GaScAl2O6 in R3, (0001)-plane biaxial strain: -0.75%
functional: GLLB-SC
hole mass (harmonic mean over directions): 1.935 m_e

As2IrCoO6 in P4mm
functional: DFT-r2SCAN
net moment: 0.35 μB per atom

Hf3Nb2N5 in R-3m, +1% uniaxial strain along [1-100]
functional: DFT-PBEsol
density of states within about 0.2 eV of the Fermi level: 0.355 states/eV per atom
energy relative to the unstrained cell: 1.256 meV/atom
uniaxial stress, positive in tension: 3.428 GPa

Al2NiCu in Fm-3m
functional: MACE-MPA-0 (machine-learned potential)
energy of formation: -0.43 eV per atom

Hf2Pb3C3Sn2 in R3m
functional: DFT (LDA)
density of states within about 0.2 eV of the Fermi level: 0.495 states/eV per atom

HfSnS2Se2, isolated sheet, uniaxial Δa/a0 = +1%, with a the shortest lattice vector
functional: HSEsol
remark: doubtful
electron affinity: 6.16 eV

HfTi6C7 in R-3m, at 12 GPa
functional: BLYP
density of states within about 0.4 eV of the Fermi level: 0.155 states/eV per atom

SnGe2O6 in C2, (010)-plane biaxial strain: -1%
functional: DFT-PBE
volume: 15.4 Å³ per atom

ZrSe2 in P-3m1
functional: PBE+D3(BJ)
remark: without LO-TO splitting
top optical phonon: 250 cm⁻¹

VSSe, isolated sheet, same cell size and shape as MoSSe
functional: revPBE
largest spin moment on one atom: 0.839 μB

ordered GaP0.25As0.25Sb0.5 in P3m1
functional: DFT-PBEsol
shear modulus (Hill average): 34.25 GPa
Young's modulus (Hill average): 86.41 GPa
elastic constant C11: 107.9 GPa
elastic constant C12: 41.70 GPa
elastic constant C13: 27.23 GPa
elastic constant C33: 135.8 GPa

NiAs-type PtBi in P6_3/mmc
functional: DFT-PBE
lattice constant a: 4.429 Å
lattice constant c: 5.571 Å
density: 14.18 g/cm³
mean distance to the nearest neighbour: 2.849 Å
experiment: a = 4.315, c = 5.49 Å (NiAs type, powder, 298 K, X-ray diffraction)

TaIrCo2 in P4/mmm
functional: DFT-r2SCAN
density of states within about 0.2 eV of the Fermi level: 0.632 states/eV per atom
mean Fermi velocity: 3.402 10⁵ m/s

ordered Mg0.5Zn0.5O in R3m, +2.4% axial strain in the [11-20] direction
functional: DFT (LDA)
energy relative to the unstrained cell: 2.372 meV/atom
uniaxial stress, positive in tension: 2.672 GPa

IrV3O6 in R3m, (0001)-plane biaxial strain: +1.5%
functional: DFT-PBE
calculated band gap: 0.00 eV

Zr2NbCN2 in Pm
functional: MACE-MPA-0 (machine-learned potential)
lowest optical phonon at the zone centre (negative if imaginary): 128.3 cm⁻¹